Cd₃Hg₂STe₄ (R3m) | GGA-PBEsol (remark: without LO-TO splitting) | ω_max(Γ) 242 1/cm
Al₅P₃As₂ (C2) | HSE | calculated energy gap 2.18 eV
TiMo₃W₂PtAl (Pm) | PET-OMat-S (machine-learned potential) | volume 15.7 A^3/atom
Hg₂STe (I4̄2d) | GGA-PBEsol | bulk modulus B0 50 GPa